With r2SCAN, we obtain for Sn<sub>4</sub>Ag<sub>3</sub>PtSr<sub>2</sub> (P-4m2, no. 115) a states at the Fermi level of 0.44 per eV per atom.

Calculations on Bi2FeSnO6 (P21/c) with HSE06 yield a calculated least direct gap of 3.05 eV and a calculated band gap with spin-orbit coupling of 2.48 eV.

With r2SCAN+rVV10, we obtain for BiHf (Pmmn, no. 59) a bulk modulus of 47 GPa.

With r2SCAN+rVV10, we obtain for AcPm<sub>2</sub>Rb<sub>3</sub>Se<sub>6</sub> (C2/m, no. 12) a nearest neighbours (Pm–Se) of 2.97 Å, a nearest neighbours (Ac–Se) of 3.10 Å and a nearest neighbours (Rb–Se) of 3.38 Å.